1. SrRu2Rh2B4 (space group #81): r2SCANh formation energy -0.5 eV per atom
2. RuRh3In4 (space group #123): r2SCAN+rVV10 formation energy -0.4 eV per atom
3. WBeSiC2 (space group P3m1): r2SCAN meta-GGA formation energy 0.1 eV per atom
4. V2O5 (space group #85): HSE06 hybrid DFT formation energy -2.4 eV per atom; vs experimental value: V2O5 (orthorhombic, Pmmn): formation enthalpy -1558 kJ/mol, or -2.307 eV/atom (298 K)
5. Li4Ag2PoTe2 (space group #164): r2SCAN+D4 formation energy -0.7 eV per atom
6. Ti3Se (space group #82): DFT (PBEsol) formation energy -0.7 eV per atom
7. ZrTi3 (space group #191): r2SCAN meta-GGA formation energy 0.0 eV per atom
8. ScHf7Os8 (space group #123): r2SCAN meta-GGA formation energy -0.8 eV per atom